r²SCAN predicts that La3LuAl4O12 in Im-3m, No. 229 (remark: doubtful: the cell and its end members may not have kept one structure) has an excess enthalpy over a mechanical mixture of Pm-3m LaAlO3 and Pm-3m LuAlO3 of 6.838 meV/atom. MS1 gives LaLuAl2O6 in P4/mmm, No. 123 (remark: doubtful: it includes the strain energy of another functional's geometry) an excess enthalpy over a mechanical mixture of Pm-3m LaAlO3 and Pm-3m LuAlO3 of 7.854 meV/atom.